Calculated properties

transition-state theory on r2SCAN+rVV10 run on O-terminated TiN(111) with 1 ML O on the sites of the next N layer and H on 1/3 of the O atoms, reaction O-H* + HfCpCl3 → O-HfCl3* + CpH (HfCpCl3 = trichloro(cyclopentadienyl)hafnium), A = 0.93 nm², P = 10 Pa (remark: this method missed its lab check on sticking probabilities; with estimated vibrations) finished: log10 of the net rate per site in s⁻¹ at 150 °C, ignoring competing reactions = -2.4, log10 of the net rate per site in s⁻¹ at 250 °C, ignoring competing reactions = -2.3, log10 of the net rate per site in s⁻¹ at 350 °C, ignoring competing reactions = -2.2, log10 of the net rate per site in s⁻¹ at 450 °C, ignoring competing reactions = -2.2
transition-state theory on HSE06-D3(BJ)//r2SCAN+rVV10 run on hydroxylated m-ZrO2(-111) with 4.5 bridging OH/nm², reaction O-H* + Mo(MeCp)(CO)2(NO) → O-Mo(CO)2(NO)* + MeCpH (Mo(MeCp)(CO)2(NO) = dicarbonyl(methylcyclopentadienyl)(nitrosyl)molybdenum), A = 1.33 nm², P = 10 Pa (remark: r2SCAN+rVV10 missed its lab check on sticking probabilities; with estimated vibrations) finished: log10 of the net rate per site in s⁻¹ at 150 °C, ignoring competing reactions = -0.3, log10 of the net rate per site in s⁻¹ at 250 °C, ignoring competing reactions = -0.6, log10 of the net rate per site in s⁻¹ at 350 °C, ignoring competing reactions = -0.8, log10 of the net rate per site in s⁻¹ at 450 °C, ignoring competing reactions = -0.9
transition-state theory on rev-vdW-DF2//r2SCAN+rVV10 run on amorphous SiO2 film surface with an areal OH density of 4.1/nm², reaction O-H* + ZrCl4 → O-ZrCl3* + HCl at a full inhibitor layer of (dimethylamino)trimethylsilane (bound by SiMe3(NMe2) + H* → SiC3H9* + C2H7N; 2.8 per nm²), less one molecule per cell,, A = 1.45 nm², P = 10 Pa (remark: not checked against measurements; one patch of a glass that a learned potential made; the slab has a lower form; with estimated vibrations) finished: log10 of the net rate per site in s⁻¹ at 150 °C, ignoring competing reactions = 1.5, log10 of the net rate per site in s⁻¹ at 250 °C, ignoring competing reactions = 1.2, log10 of the net rate per site in s⁻¹ at 350 °C, ignoring competing reactions = 0.9
transition-state theory on optB88-vdW//r2SCAN+rVV10 run on β-Si3N4(0001) with 6.0 × 10¹⁴ cm⁻² OH and 6.0 × 10¹⁴ cm⁻² NH, reaction N-H* + RuCp2 → N-Ru(C5H5)* + CpH (RuCp2 = bis(cyclopentadienyl)ruthenium), A = 1.50 nm², P = 10 Pa (remark: r2SCAN+rVV10 missed its lab check on sticking probabilities; a higher saddle may lie on the way; a lower path may exist; a structure isn't fully relaxed; the slab has a lower form; with estimated vibrations) finished: log10 of the net rate per site in s⁻¹ at 150 °C, ignoring competing reactions = -23.0, log10 of the net rate per site in s⁻¹ at 250 °C, ignoring competing reactions = -18.6, log10 of the net rate per site in s⁻¹ at 350 °C, ignoring competing reactions = -15.6, log10 of the net rate per site in s⁻¹ at 450 °C, ignoring competing reactions = -13.5